{"formula": "In4AlSb5", "sg": "R3m", "xc": "r²SCAN", "density [g/cm³]": 5.347, "mean distance to the nearest neighbour [Å]": 2.784, "lattice constant a [Å]": 4.583, "lattice constant c [Å]": 56.09, "mean distance from the Sb site to its 4 nearest neighbours [Å]": 2.806}
{"formula": "Ga2Al2As3Sb", "sg": "Cmm2", "case": "+2% uniaxial strain along [010]", "xc": "GFN1-xTB (tight binding)", "lowest optical phonon at the zone centre (negative if imaginary) [cm⁻¹]": 38.77}